Computed values

* GaN (gallium nitride) (space group P63mc), cleavage along a (10-10) plane doped with In at Ga sites, hexagonal wurtzite, indium sheet concentration 1.51 atoms per nm² or 1 for every 4 primitive 2D cells, uncharged cell, split between atomic planes spaced 1.84 Å, each surface exposing both Ga and N: r2SCAN+rVV10 on r2SCAN geometries (remark: not checked against measurements) segregation energy per In atom from the bulk to the relaxed fracture surface (negative for an embrittler) -0.23 eV, relative change in relaxed cleavage energy compared with the pristine crystal -1.3 %, relaxed W_sep (total for the two surfaces) 4.07 J/m^2